{"formula": "CH2CC* → CHCC* + H* on Al/Co-terminated CoAl(110)", "xc": "harmonic transition-state theory on optB88-vdW//rev-vdW-DF2", "remark": "the same calculation in rev-vdW-DF2 missed its lab check on barriers", "log₁₀ of the forward rate constant kf (s⁻¹) at 200 °C": 3.4, "log₁₀ of the forward rate constant kf (s⁻¹) at 300 °C": 4.9, "log₁₀ of the forward rate constant kf (s⁻¹) at 400 °C": 6.0, "log10 of the site-normalized backward rate constant in s⁻¹ at unit coverages, 300 °C": 5.2}
{"formula": "the reaction WO(C2H4)F3* → WOF3* + C2H4* on W(110)", "xc": "harmonic transition-state theory on rev-vdW-DF2", "remark": "this method missed its lab check on barriers", "log₁₀ of the forward rate constant kf (s⁻¹) at 200 °C": 9.7, "log₁₀ of the forward rate constant kf (s⁻¹) at 300 °C": 10.3, "log₁₀ of the forward rate constant kf (s⁻¹) at 400 °C": 10.8, "log10 of the site-normalized backward rate constant in s⁻¹ at unit coverages, 300 °C": 2.9}